Simulation summary

According to r2SCAN, the 99Ru Mössbauer spectrum of NbMnRu2 in P4/mmm has an isomer shift at Ru nuclei with respect to a metallic Ru absorber of -0.10 mm/s, a quadrupolar coupling constant at the Ru nucleus of -0.41 mm/s, a principal EFG component V$_{zz}$ at the Ru site of -5.32 ×10²¹ V/m² and a Ru quadrupolar asymmetry parameter η$_Q$ of 0.08. According to r2SCAN, the 99Ru Mössbauer spectrum of Nb$_3$Mo$_2$Ru in Cmmm has an isomer shift at Ru nuclei with respect to a metallic Ru absorber of 0.03 mm/s, a quadrupolar coupling constant at the Ru nucleus of -0.19 mm/s, a principal EFG component V$_{zz}$ at the Ru site of -2.43 ×10²¹ V/m² and a Ru quadrupolar asymmetry parameter η$_Q$ of 0.11.